DFT results

At the HSE06 on r2SCAN geometries level, a Zn atom (bonded to 5 O; 3.04 Å from the defect) at interstitial H (charge -1; as H on metal; nearest metals Ga at 1.7 Å, Ga at 1.8 Å, Zn at 2.7 Å, Zn at 3.0 Å and Ga at 3.1 Å) in amorphous ternary oxide containing gallium and zinc in a mole ratio of 2 to 1 (remark: such values missed their lab check; a learned potential made the glass; usually not the lowest form at this charge) shows an electric quadrupole interaction constant C_Q(⁶⁷Zn) of 39.8 MHz.

According to r2SCAN meta-GGA, a Zn atom (bonded to 4 O; 2.57 Å from the defect) at an O vacancy (charge +2; the missing O was bonded to 1 Ga and 3 Zn; nearest metals Ga at 2.0 Å, Zn at 2.1 Å, Zn at 2.6 Å, Zn at 2.7 Å and Ga at 3.2 Å) in amorphous Ga-Zn oxide (Ga:Zn = 1:5) (remark: such values missed their lab check; a learned potential made the glass) has an electric quadrupole interaction constant C_Q(⁶⁷Zn) of 27.7 MHz and a η (EFG) of 0.70.

According to LAK on r2SCAN geometries, a Zn atom (neighbours O at 1.92, 2.09 and 2.11 Å; H at 1.71 Å; nearest metal Zn at 2.72 Å; 1.71 Å from the defect) at an O vacancy holding two H (charge 0; as two H on metals; the missing O was bonded to 1 Ga and 2 Zn; nearest metals Ga at 1.8 Å, Zn at 2.0 Å, Zn at 2.1 Å, Zn at 2.8 Å and Zn at 3.7 Å) in amorphous ternary oxide containing gallium and zinc in a mole ratio of 1 to 1 (remark: such values missed their lab check; a learned potential made the glass; the sign means little, as η is near 1) has an electric quadrupole interaction constant C_Q(⁶⁷Zn) of -18.6 MHz and a η (EFG) of 0.92.

According to HSE06 on r2SCAN geometries, a Zn atom (bonded to 4 O at 1.98 to 2.09 Å) in amorphous ternary oxide containing indium and zinc in a mole ratio of 1 to 1 (no defects, quench #6) (remark: such values missed their lab check; a learned potential made the glass) has an electric quadrupole interaction constant C_Q(⁶⁷Zn) of 25.5 MHz.

At the r2SCAN meta-GGA level, a Zn atom (bonded to 4 O; 3.89 Å from the defect) (the higher in coupling of 2 such) at an O vacancy with one H 4.2 Å away (charge -1; as H on metal; the missing O was bonded to 1 In and 3 Zn; the metals nearest to the vacant site are Ga at 1.5 Å, In at 1.8 Å, Zn at 2.5 Å, Zn at 2.6 Å and Zn at 3.3 Å) in amorphous In-Ga-Zn-O (In:Ga:Zn = 1:1:4) (remark: such values missed their lab check; a learned potential made the glass; metals trap two of the electrons, and in HSE06 such forms are almost never as stable as charge +1) shows an electric quadrupole interaction constant C_Q(⁶⁷Zn) of -21.5 MHz and a η (EFG) of 0.66.

At the HSE06 on r2SCAN geometries level, a Zn atom (bonded to 4 O; 2.02 Å from the defect) at an O vacancy (charge +2; the missing O was bonded to 1 In and 3 Zn; nearest metals Zn at 2.0 Å, Zn at 2.2 Å, Zn at 2.5 Å, In at 2.6 Å and In at 3.3 Å) in amorphous In-Zn oxide (In:Zn = 1:5) (remark: such values missed their lab check; a learned potential made the glass) shows an electric quadrupole interaction constant C_Q(⁶⁷Zn) of 26.8 MHz.

At the HSE06 on r2SCAN geometries level, a Zn atom (bonded to 4 O at 1.92 to 2.10 Å) in amorphous In-Ga-Zn oxide (In:Ga:Zn = 1:1:2) (defect-free, quenched sample 7) (remark: such values missed their lab check; a learned potential made the glass) shows an electric quadrupole interaction constant C_Q(⁶⁷Zn) of 19.7 MHz.

At the r2SCAN meta-GGA level, a Zn atom (bonded to 4 O; 2.35 Å from the defect) at an O vacancy (charge 0; the missing O was bonded to 1 In and 3 Zn; nearest metals Zn at 1.9 Å, In at 2.2 Å, Zn at 2.3 Å, Zn at 2.3 Å and In at 3.3 Å) in amorphous In-Zn oxide (In:Zn = 2:1) (remark: such values missed their lab check; a learned potential made the glass; includes a lasting rearrangement of the glass) shows an electric quadrupole interaction constant C_Q(⁶⁷Zn) of 23.3 MHz and a η (EFG) of 0.47.

At the LAK on r2SCAN geometries level, a Zn atom (bonded to 4 O; 3.54 Å from the defect) at interstitial H (charge +1; as a hydroxyl; nearest metals Ga at 2.7 Å, In at 2.7 Å, In at 2.8 Å, In at 2.9 Å and In at 3.0 Å) in amorphous In-Ga-Zn-O (In:Ga:Zn = 4:1:1) (remark: such values missed their lab check; a learned potential made the glass; includes a lasting rearrangement of the glass) shows an electric quadrupole interaction constant C_Q(⁶⁷Zn) of -23.7 MHz.

According to r2SCAN meta-GGA, a Zn atom (bonded to 3 O and 1 H; to 4 O without the defect; 1.76 Å from the defect) at an O vacancy holding two H (charge 0; as two H on metals; the missing O was bonded to 1 Ga and 3 Zn; nearest metals Ga at 1.6 Å, Zn at 2.1 Å, Zn at 2.2 Å, Zn at 2.7 Å and Zn at 3.4 Å) in amorphous In-Ga-Zn-O (In:Ga:Zn = 1:3:6) (remark: such values missed their lab check; a learned potential made the glass) has an electric quadrupole interaction constant C_Q(⁶⁷Zn) of -24.5 MHz and a η (EFG) of 0.77.

At the r2SCAN meta-GGA level, a Zn atom (bonded to 4 O at 1.90 to 2.10 Å) in amorphous In-Ga-Zn oxide (In:Ga:Zn = 2:1:3) (defect-free, quenched sample 3) (remark: such values missed their lab check; a learned potential made the glass) shows an electric quadrupole interaction constant C_Q(⁶⁷Zn) of 30.4 MHz and a η (EFG) of 0.25.

According to r2SCAN meta-GGA, a Zn atom (bonded to 4 O at 1.96 to 2.07 Å) in amorphous ternary oxide containing gallium and zinc in a mole ratio of 1 to 2 (no defects, quench #7) (remark: such values missed their lab check; a learned potential made the glass) has an electric quadrupole interaction constant C_Q(⁶⁷Zn) of 20.4 MHz and a η (EFG) of 0.68.

According to LAK on r2SCAN geometries, a Zn atom (bonded to 4 O; 3.74 Å from the defect) at an O vacancy holding two H (charge 0; as two H on metals; the missing O was bonded to 1 In and 3 Zn; nearest metals Zn at 1.9 Å, Zn at 2.0 Å, In at 2.1 Å, Zn at 2.7 Å and Zn at 2.9 Å) in amorphous ternary oxide containing indium and zinc in a mole ratio of 1 to 2 (remark: such values missed their lab check; a learned potential made the glass) has an electric quadrupole interaction constant C_Q(⁶⁷Zn) of 17.5 MHz.

According to LAK on r2SCAN geometries, a Zn atom (bonded to 4 O; 2.34 Å from the defect) at interstitial H (charge +1; as a hydroxyl; nearest metals Ga at 2.3 Å, Zn at 2.3 Å, Ga at 2.7 Å, Ga at 3.0 Å and Ga at 3.6 Å) in amorphous ternary oxide containing gallium and zinc in a mole ratio of 5 to 1 (remark: such values missed their lab check; a learned potential made the glass) has an electric quadrupole interaction constant C_Q(⁶⁷Zn) of -16.4 MHz.

At the HSE06 on r2SCAN geometries level, a Zn atom (bonded to 5 O; 3.62 Å from the defect) at an O vacancy (charge +2; the missing O was bonded to 1 In and 3 Zn; nearest metals Zn at 2.3 Å, In at 2.3 Å, Zn at 2.6 Å, Zn at 2.7 Å and Zn at 2.7 Å) in amorphous ternary oxide containing indium and zinc in a mole ratio of 1 to 3 (remark: such values missed their lab check; a learned potential made the glass; the sign means little, as η is near 1) shows an electric quadrupole interaction constant C_Q(⁶⁷Zn) of 20.3 MHz.

At the r2SCAN meta-GGA level, a Zn atom (bonded to 4 O; to 5 O without the defect; 2.57 Å from the defect) at an O vacancy (charge 0; the missing O was bonded to 2 In and 2 Zn; nearest metals In at 1.8 Å, In at 1.9 Å, Zn at 2.0 Å, Zn at 2.6 Å and Ga at 3.7 Å) in amorphous In-Ga-Zn oxide (In:Ga:Zn = 5:1:6) (remark: such values missed their lab check; a learned potential made the glass) shows an electric quadrupole interaction constant C_Q(⁶⁷Zn) of 13.7 MHz and a η (EFG) of 0.77.